First-principles data

With r2SCAN meta-GGA, we obtain for fcc scandium a magnetisation of 0.42 T and a spin polarisation at Fermi level of 42 %. With r2SCAN meta-GGA, we obtain for Fe$_7$Ga$_3$ in C2/m, No. 12 a magnetisation of 1.67 T and a spin polarisation at Fermi level of -20 %. With r2SCAN meta-GGA, we obtain for MgSnY in P$\bar{6}$2m, No. 189 a magnetisation of 0.13 T and a spin polarisation at Fermi level of -8 %. Calculations on CaMg$_2$Sc in P4/mmm, No. 123 with r2SCAN meta-GGA yield a magnetisation of 0.031 T and a spin polarisation at Fermi level of -13 %. With r2SCAN meta-GGA, we obtain for Fe$_4$RhV in F$\bar{4}$3m, No. 216 a magnetisation of 1.34 T and a spin polarisation at Fermi level of -75 %. Calculations on FO$_3$V$_2$ in Amm2, No. 38 with r²SCAN+U yield a magnetisation of 0.55 T. With r2SCAN meta-GGA, we obtain for Gd$_5$In$_4$Pt$_2$ in Pbam, No. 55 a magnetisation of 0.34 T and a spin polarisation at Fermi level of 20 %. Calculations on Cl$_5$CuKV in C2/c, No. 15 with r²SCAN+U yield a magnetisation of 0.12 T. Calculations on C$_{10}$H$_{26}$Cu$_3$N$_4$O$_{20}$ in P$\bar{1}$, No. 2 with r²SCAN+U+rVV10 yield a magnetisation of 0.021 T. Calculations on CrCuMn$_2$O$_6$ in P1, No. 1 with r²SCAN+U yield a magnetisation of 1.06 T. Calculations on Ba2Sr3Si4 in P21/c with r2SCAN meta-GGA yield a magnetisation of 0.070 T and a spin polarisation at Fermi level of -24 %. With r2SCAN meta-GGA, we obtain for La$_4$MgZn$_2$ in R$\bar{3}$m, No. 166 a magnetisation of 0.022 T and a spin polarisation at Fermi level of 0.0 %. Calculations on Ba$_2$BiO$_6$Sr in P2$_1$/c, No. 14 with r2SCAN meta-GGA yield a magnetisation of 0.067 T and a spin polarisation at Fermi level of -100 %. With r2SCAN meta-GGA, we obtain for F$_7$K$_2$Pu$_2$ in Cmmm, No. 65 a magnetisation of 0.62 T and a spin polarisation at Fermi level of 97 %. Calculations on BBi$_2$Sc$_6$ in Fm$\bar{3}$m, No. 225 with r2SCAN meta-GGA yield a magnetisation of 0.25 T and a spin polarisation at Fermi level of 60 %. Calculations on Ca2Ni3Ir in R-3m with r2SCAN meta-GGA yield a magnetisation of 0.037 T and a spin polarisation at Fermi level of -24 %. Calculations on Ga$_4$Ti$_5$ in P6$_3$/mcm, No. 193 with r2SCAN meta-GGA yield a magnetisation of 0.20 T and a spin polarisation at Fermi level of 0.0 %. With r²SCAN+rVV10, we obtain for Au$_2$La$_6$NS in P2$_1$/c, No. 14 a magnetisation of 0.035 T and a spin polarisation at Fermi level of 9 %. Calculations on CaGe$_2$Mn$_3$ in P6$_3$/mmc, No. 194 with r2SCAN meta-GGA yield a magnetisation of 0.34 T and a spin polarisation at Fermi level of -25 %. With r²SCAN+U+rVV10, we obtain for AgCl$_9$Cs$_3$Mn$_2$ in P$\bar{3}$m1, No. 164 a magnetisation of 0.27 T and a spin polarisation at Fermi level of 100 %. Calculations on AgCaCrF$_6$ in P$\bar{3}$1c, No. 163 with r²SCAN+U yield a magnetisation of 0.27 T. Calculations on Ta3VMoSe10 in R3m with r²SCAN+rVV10 yield a magnetisation of 0.11 T and a spin polarisation at Fermi level of -22 %. Calculations on Fe2Ni3Zn in P4/mmm with r2SCAN meta-GGA yield a magnetisation of 1.25 T and a spin polarisation at Fermi level of -41 %. Calculations on nickel cobalt sulphide (NiCo$_2$S$_4$) in P4$_1$22, No. 91 with r2SCAN meta-GGA yield a magnetisation of 0.18 T and a spin polarisation at Fermi level of -35 %. With r²SCAN+U+rVV10, we obtain for Br$_8$CuKMn$_2$ in P$\bar{3}$, No. 147 a magnetisation of 0.27 T and a spin polarisation at Fermi level of 100 %. With r2SCAN meta-GGA, we obtain for AsCeSe in Pnma, No. 62 a magnetisation of 0.15 T and a spin polarisation at Fermi level of 85 %. With r2SCAN meta-GGA, we obtain for Co$_6$NbV in R3m, No. 160 a magnetisation of 0.52 T and a spin polarisation at Fermi level of -58 %. With r²SCAN+rVV10, we obtain for AmCl$_4$Cs$_3$O$_2$ in C2/c, No. 15 a magnetisation of 0.15 T. Calculations on niobium(IV) telluride (NbTe$_2$) in P6$_3$/mmc, No. 194 with r²SCAN+rVV10 yield a magnetisation of 0.12 T and a spin polarisation at Fermi level of -30 %. With r²SCAN+U, we obtain for BaTi2(P2O7)2 in C2/c a magnetisation of 0.085 T. Calculations on C26H18Mn4N20O10 in P-1 with r²SCAN+rVV10 yield a magnetisation of 0.009 T and a spin polarisation at Fermi level of -22 %. With r2SCAN meta-GGA, we obtain for CaLa$_2$NiPt$_8$ in R$\bar{3}$m, No. 166 a magnetisation of 0.050 T and a spin polarisation at Fermi level of -14 %.